When an F atom (in F2S, which has no bond to the surface; bonded to S; one of 2 alike) of reacted SF4 (split into F2S (with no bond to the surface) and 2 × F (on Si)) on Si(100)-(2×1) slab with one OH at the same end of every dimer in a row and one H at the opposite end (surface coverage 0.85 nm⁻²) is calculated with PBEsol ΔSCF on r²SCAN+rVV10 geometries (remark: its lab check passed, but had no case like this; the surface is metastable, as it has a lower form; other products may be lower; less sure, as electrons probably drifted into a level that the hole pulls down; a charge-transfer final state, so the main line may lie higher), the core-level F 1s binding energy (from the vacuum level of the adsorbate-free surface, calibrated to one measured line) is 691.33 eV.
We ran r²SCAN on HSE06 geometries on Ti substituting for Mg next to a Mg vacancy in magnesia (charge +2, spin 1, about C2v symmetry, nucleus: Ti with 6 O at 1.88 to 2.10 Å, part of the defect, 4.58 Å from the atom with the most spin) (remark: not checked against measurements; HSE06, which gave the structure, may spread the hole too far) and found that its quadrupole coupling eQVzz/h of ⁴⁷Ti is -14.1 MHz.
We ran DD-r²SCAN on Al substituting for Si next to As substituting for Si in quartz (silicon dioxide) (#154) (N↑ − N↓ equivalent to 1 μB at q = +1 and 0 μB at q = 0) (remark: such values missed their lab check) and found that its emission width at 0 K (electron capture at charge +1) is 0.80 eV.
We ran LAK on r²SCAN geometries on an O atom (bonded to 2 In, 1 Ga and 1 Zn; 2.96 Å from the defect) at an O vacancy with one H 2.3 Å away (charge -1; as H on metal; the missing O was bonded to 2 In and 1 Ga; the metals nearest to the vacant site are Ga at 1.4 Å, In at 1.8 Å, In at 2.2 Å, Ga at 3.3 Å and Zn at 3.5 Å) in a-InGaZnO₄ (cooling rate 3 K/ps) (remark: such values missed their lab check; a learned potential made the glass; metals trap two of the electrons, and in HSE06 such forms are almost never as stable as charge +1) and found that its quadrupole coupling C_Q of ¹⁷O is -2.38 MHz.
We ran one-shot HSE06 on r²SCAN+rVV10 orbitals and geometries on an unsupported 2-cation-layer Hf₀.₅Zr₀.₅O₂ (001) slab cleaved from the monoclinic P21/c phase (alternating planes of hafnium and zirconium, uptake of 2 H₂O per 27 Å² cell on each face) (remark: the same calculation in r2SCAN+rVV10 missed its lab check) and found that its surface energy (mean of both faces, relative to the crystal and free H2O at 0 K) is 0.03 J/m².
We ran ωB97X-D3(BJ) on the transition state of the gas-phase ligand exchange PtH2(MeCp)(CH3) + BH3 → PtH3(MeCp) + BH2CH3 (singlet reaction channel) and found that its B-C distance (forming bond) is 2.42 Å and its B-C Mayer bond order (forming bond) is 0.19.
We ran r²SCAN+rVV10 on the band of the umbrella of CH3 bonded to N (4 modes per cell) at the reacting site after the step Hf(NEtMe)4 → Hf(NEtMe)3* + NEtMe* on clean Ge(100)-p(2×2) with buckled dimers (cell area 1.3 nm²) (remark: the product may have lower forms) and found that its harmonic wavenumber (intensity-weighted mean) is 1422 cm-1.
When the gas-phase oxidative addition Rh(Me-amd)(CO) + SiH2Cl2 → Rh(Me-amd)(SiH2Cl)Cl(CO) (Me-amd: N,N'-dimethylacetamidinate) is calculated with ωB97M-V//ωB97X-D3(BJ) (remark: this method missed its lab check on transition metals' reaction enthalpies), the reaction enthalpy at 298 K is -135.4 kJ/mol, the Gibbs energy of reaction at 100 °C and 1 bar is -66.5 kJ/mol, the Gibbs energy of reaction at 200 °C and 1 bar is -47.5 kJ/mol, the Gibbs energy of reaction at 300 °C and 1 bar is -28.6 kJ/mol and the Gibbs energy of reaction at 400 °C and 1 bar is -9.8 kJ/mol.
When oxygen vacancy in amorphous Sn–Zn–O (Sn:Zn = 1:1) is calculated with DFT (r2SCAN) (remark: a learned potential made the glass; not checked against measurements; the RPA puts such levels lower in energy; some of its traps are shallow in r2SCAN, and may ionise in a larger cell), the standard deviation over sites of the transition level (+2/0) is 0.37 eV, the standard deviation over sites of the transition level (+2/0, after any downhill hop at each charge) is 0.30 eV and the standard deviation over sites of the transition level (+2/0, with both charges kept at one site) is 0.24 eV.
We ran RPBE on Mg substituting for Al at the Σ3 (111)[1-10] symmetric tilt grain boundary in CsCl-type RhAl (one solute atom per 0.61 nm²) (remark: not checked against measurements) and found that its segregation energy from a substitutional site in bulk RhAl (negative if bound) (most stable site) is 0.09 eV.
When N substituting for C next to a Si vacancy in β-silicon carbide (3C polytype, charge -1, spin 1, about C3v symmetry, nucleus: Si with 4 C at 1.88 to 1.89 Å, 4.66 Å from the atom with the most spin, mean of 6 alike) is calculated with DD-PBE0 on HSE06 geometries (remark: the isotropic part lacks core polarization), the isotropic ²⁹Si hyperfine coupling a is -1.71 MHz and the axial ²⁹Si hyperfine coupling b (A∥ = a + 2b) is -0.44 MHz.
We ran DFT (r2SCAN) on a Ga atom (bonded to 4 O; 3.93 Å from the defect) at interstitial H (charge -1; as a hydroxyl; nearest metals Ga at 2.4 Å, Ga at 2.5 Å, Ga at 2.5 Å, Ga at 2.7 Å and Ga at 2.9 Å) in amorphous oxide of Ga and Zn in the atomic ratio 5:1 (remark: not checked against measurements; a learned potential made the glass; metals trap two of the electrons; includes a lasting rearrangement of the glass; without the cell's charged background, about 0.2 eV higher per unit of positive charge; with the core hole its sign may differ) and found that its initial-state Ga 1s binding-energy shift (relative to its element's mean in the defect-free film) is -0.27 eV and its initial-state Ga 1s binding-energy shift (relative to the same atom without the defect) is -0.09 eV.
When gaseous NbF5(PMe3) (name: pentafluoro(trimethylphosphine)niobium) is calculated with ωB97X-D3(BJ), the shortest Nb-F distance (center to ligand) is 1.861 Å, the longest Nb-F distance (center to ligand) is 1.878 Å, the Nb-P distance is 2.663 Å, the smallest F-Nb-F angle is 88 degrees, the largest F-Nb-F angle is 163 degrees and the smallest F-Nb-P angle is 79 degrees.
When Na diffusion via vacancies in tetragonal Nb₄N₃ (#139) (occupying the Nb lattice site, associated with a missing Nb atom) is calculated with DFT (r2SCAN) (remark: this method missed its lab check), the activation energy of diffusion at a fixed vacancy concentration is 3.62 eV.
When Sn substituting for Ga next to a Ga vacancy in gallium(III) nitride (charge +1, spin 3/2, about Cs symmetry, nucleus: Ga with 4 N at 1.92 to 1.95 Å, 3.91 Å from the atom with the most spin, mean of 2 alike) is calculated with DD-PBE0 on HSE06 geometries (remark: the ground state is unsure; the isotropic part lacks core polarization), the isotropic ⁶⁹Ga hyperfine coupling a is -34.4 MHz and the axial ⁶⁹Ga hyperfine coupling b (A∥ = a + 2b) is -0.45 MHz.
We ran PW6B95-D3(BJ)//ωB97X-D3(BJ) on the reactant complex of the gas-phase protolysis Al(CH3CH(CH3)O)(CH3)2 + CH3OH → Al(CH3CH(CH3)O)(CH3O)(CH3) + CH4 (multiplicity = 1) (remark: not checked against measurements) and found that its enthalpy at 298 K relative to the separated reactants is -80.5 kJ/mol.
When an O atom (bonded to 2 Ge at 1.73 to 1.75 Å with an angle of 129°; 2.7 Å from the defect's centre; 4.0 Å into the amorphous GeO2 from the interface) at an O vacancy (charge 0; 1.5 Å into the amorphous GeO2 from the interface) in a stack of GeO₂ layer on the (001) surface of germanium is calculated with r²SCAN ΔSCF on HSE06 geometries (remark: atoms' shifts narrowly missed their lab check; one small model of the interface), the core-level O 1s binding-energy shift (relative to the mean line inside the amorphous GeO2 without the defect) is -0.51 eV.
When an ordered monolayer of the amine C8H19N (R-NH2 → RNH2*, R = octyl) on bare rutile GeO2(110) (4.2 molecules per nm², 3 per cell) is calculated with rev-vdW-DF2 (remark: this kind of calculation missed its lab check; sensitive to the slab's thickness; such changes were mostly too negative; not every molecule is bonded to the surface), the change in work function on coating (the step in the vacuum level, with no band bending) is -2.82 eV.
We ran r²SCAN+rVV10 on one Y atom on free-standing monolayer 1T-HfSe2 with two Se vacancies, one in each face and as close as they can be (where it lands) (remark: this method missed its lab check) and found that its distance from the sheet's mid-plane is 2.56 Å.
We ran r²SCAN+rVV10 on tetragonal (P4mm) PbZr₀.₅Ti₀.₅O₃(001) sandwiched between short-circuited Cu(001) electrodes (16 cation planes thick, ending in (Zr,Ti)O2 below and PbO above, ordered alloy, fcc Cu strained to fit the film, single domain, polarized toward the top interface, planes counted from the interface that the polarization points away from) (remark: not checked against measurements) and found that its density of states at the Fermi level in cation plane 13 is 0.00077 per eV per cation, its density of states at the Fermi level in cation plane 14 is 0.0065 per eV per cation, its density of states at the Fermi level in cation plane 15 is 0.022 per eV per cation and its density of states at the Fermi level in cation plane 16 is 0.22 per eV per cation.
We ran optB88-vdW//rev-vdW-DF2 on cyclo[CH2CH2CH2CH2CH2] adsorbed on Mo/Si-terminated tetragonal MoSi2(110) (remark: the same calculation in rev-vdW-DF2 missed its lab check) and found that its adsorption energy (negative if bound) is -0.70 eV and its formation energy (against CH4(g) and H2(g)) is 2.78 eV.
We ran DFT (r2SCAN) on Co substituting for Sc at the Σ11 (113)[1-10] symmetric tilt grain boundary in L12 Al3Sc (0.9 solute atoms per nm²) (remark: the functionals differ on the solute's moment) and found that its magnetic moment of the Co solute is 1.12 μB.
When thermal ALD of CoSi₂ on Co/Si-terminated CoSi₂(110) using CoCl₂, Si₂Cl₆ and H₂ in sequence (doses: 10 Pa for 2 s then 100 Pa for 10 s then 100 Pa for 10 s, with 5 s purges) is calculated with a mean-field microkinetic model on rev-vdW-DF2 (worse than guessing on published processes) (remark: this model missed its lab check; growth may be false or begin too cold, as the functionals may put it too far downhill; growth from the precursor alone may be false; some by-products' volatility is assumed; self-limited growth, off the film's composition; the amount may depend on the film's assumed reach), the net Co growth per cycle (300 °C) is 10 atoms/nm² and the net Si growth per cycle (300 °C) is 4.6 atoms/nm².
When Gd substituting for Hf in tetragonal hafnium orthosilicate (#141) is calculated with DFT (r2SCAN), the distance from the Gd atom to its nearest neighbour, O (charge 0) is 2.17 Å and the displacement of the Gd atom from the lattice site (charge 0) is 0.09 Å.